DFT results

Crystal, Space group, Theory, Remark, Result
hexagonal Ag₇Sb, #187, DFT-r2SCAN, -, formation energy 0.0 eV/atom
monoclinic AlIn₃SSe₅, #6, DFT-r2SCAN, -, volume 27 Å³/atom
monoclinic F₁₂Hg₃K₂Sn₂, #12, DFT-HSE06, -, theoretical least direct gap 3.44 eV; theoretical band gap with spin-orbit coupling 3.32 eV
SrHf2Se4, P2/m, r2SCAN+rVV10, -, width of the clear window above the lowest plasmon 0.13 eV; width of the hyperbolic range of photon energy 0.98 eV; chroma C* 15; lightness L* 54; redness a* -3; yellowness b* -15
monoclinic FHgO₂Se, #14, the Bethe-Salpeter equation (on r2SCAN's bands), -, total oscillator strength of the first bright exciton 4.12 per nm³; height of the lowest singlet exciton above the lowest triplet 555.0 meV; best-polarised oscillator strength of the first bright exciton 12.4 per nm³; binding energy of the lowest singlet exciton by the Bethe-Salpeter equation 0.777 eV; height of the first bright exciton above the lowest singlet 0.000 meV
orthorhombic Ga₃GeZr₄, #25, isotropic Eliashberg theory in PBEsol, -, superconducting temperature by isotropic Eliashberg theory 0.0 K
triclinic tungsten thiotetrachloride (WSCl₄), #2, DFT-HSE06, -, theoretical least direct gap 2.77 eV
orthorhombic Ba₂Bi₂Sn, #44, DFT-PBE, -, theoretical band gap 0.0 eV
In2(BF4)F, P-1, DFT-HSE06, -, theoretical least direct gap 3.59 eV
Li2Ge3ON4, Cm, DFT-r2SCAN, -, formation energy -0.8 eV/atom
orthorhombic strontium hafnium selenide (SrHfSe₃), #63, r2SCAN+rVV10, -, volume 25 Å³/atom
Ag3O4, P21/c, DFT-r2SCAN, the magnetic order is undecided, largest atomic moment 0.12 μB; magnetisation 0.08 T; size of the spin polarisation at Fermi level 19 %; lead of parallel spins over the best other order 3 meV per magnetic atom